{"compound": "CaPtZn2(11-20)", "space_group": "No. 160", "system": "8.7 Å thick film", "method": "PET-OMat-S (machine-learned potential)", "γ_surf [J/m2]": 0.79}
{"compound": "Fe5Co4Ni(101)", "space_group": "No. 83", "system": "10.3 Å thick film", "method": "GGA-PBEsol", "vacuum work function [eV]": 4.29}
{"compound": "Mg4CuIn(010)", "space_group": "No. 15", "system": "12.4 Å thick film", "method": "r²SCAN", "⟨dNN⟩ [Å]": 2.729, "distance between the top and bottom atomic planes of the slab [Å]": 10.44, "minimum interatomic distance [Å]": 2.642}
{"compound": "Hf6Sb2As", "system": "(10-10)-oriented film, ~13 Å thick, indexed on the ordered crystal's axes, outermost Hf replaced by Nb", "method": "GGA-PBEsol", "computed band gap [eV]": 0.00}
{"compound": "SrCu2In5(001)", "space_group": "No. 12", "system": "8.1 Å thick film", "method": "r²SCAN+SOC", "γ_surf [J/m2]": 0.70}
{"compound": "MgPb2Sn2S5", "space_group": "No. 160", "system": "P_S (site 3 of 5), substitution level 1/15", "method": "GGA-PBEsol", "DOS within ~0.4 eV of EF [states/eV per atom]": 0.223}
{"compound": "C3Se2Cl4", "space_group": "No. 11", "system": "neutral Cl_Se, supercell size: 36 atoms", "method": "r²SCAN+D3(BJ)-ATM", "computed largest Eg near the Fermi energy [eV]": 1.315, "computed gap between the highest occupied and lowest unoccupied levels [eV]": 0.467}
{"compound": "Sc2HfPd3Ge3", "space_group": "No. 38", "method": "r²SCAN+D3(BJ)", "DOS within ~0.2 eV of EF [states/eV per atom]": 0.564}